Computed values

Formula	Theory	Result
oxygen on Ru(0001), after 1 L of O2 at 350 K	PET-MAD (a learned potential)	differential adsorption energy of atomic oxygen at the coverage reached -3.40 eV; average E_ads of O -3.60 eV
P hop at the Si(001)-SiO2 interface with roughness (across 19, path Si1+ → O → Si2+, Si-O-Si = 146 deg)	HSE06	formation energy referenced to the atom in crystalline Si 2.50 eV; energy after the jump minus energy before 0.536 eV; energy barrier for the hop 0.579 eV
Ga hop via Si³⁺-O-Si⁴⁺ at the Si(110)–SiO2 interface (model A, crossing site 1, ∠Si-O-Si = 125°, ε = -1.2%, q = +1)	PET-MAD (a learned potential)	energy after the jump minus energy before 0.403 eV; energy barrier for the hop 0.617 eV
As impurity occupying Si site 1 in layer 5 of an amorphous Ti0.50(Si,Ge)0.50 contact to Si0.5Ge0.5 (1 Ge and 3 Si neighbors, wide sample 2)	a tunnelling model on r2SCAN (VASP, relaxed)	base-10 logarithm of the contact resistivity in Ω·cm² -9.27
O hopping along CH2(for O)-Si⁴⁺-O at a Si(001)/SiO2 interface, model A (around 21: Si-O-Si 144° and 139°)	PET-MAD (a learned potential)	energy after the jump minus energy before 3.80 eV; energy barrier for the hop 4.16 eV
sample 3 of the Si/amorphous Ti0.50Si0.50 junction with Si replaced by S at site 5 of the film (neighbour shell of 8 Ti and 1 Si)	PET-MAD (a learned potential, unrelaxed)	dopant segregation energy referenced to the bulk -1.85 eV
O_ads on Cu(111) covered with one monolayer of Re	PET-MAD (a learned potential)	E_ad of O at 1/4 ML coverage -4.63 eV; adsorption energy of oxygen on increasing the coverage from 1/4 to 1/2 ML -3.55 eV; differential adsorption energy of oxygen on going from 1/2 to 1 monolayer -3.26 eV; wavenumber of the perpendicular mode of adsorbed O at 1/4 ML 630 cm^-1
substitutional S dopant on the Si site with 3 Ti and 3 Si neighbours (site 1) in an amorphous Ti0.50(Si,Ge)0.50 contact layer on Si0.5Ge0.5 (sample 14)	PET-MAD (a learned potential, unrelaxed)	dopant segregation energy referenced to the bulk -1.50 eV